formula & symmetry & method & remark & enthalpy of mixing ΔH_mix from the Fm-3m end members KCl and CsCl [meV/atom] \\
\hline
Cs3KCl4 & Pm-3m & r2SCAN & doubtful: it includes the strain energy of another functional's geometry & 30.42 \\